Within DFT (r2SCAN), N at the Σ5 symmetric tilt grain boundary on the (210) plane with [001] tilt axis in fcc Rh (one solute atom per 0.81 nm²) (remark: not checked against measurements; the host has moments that may be an artifact) is found to have a free-surface segregation energy from an interstitial site in bulk Rh (negative if bound) (solute at its most stable site on either fracture surface) of -2.37 eV.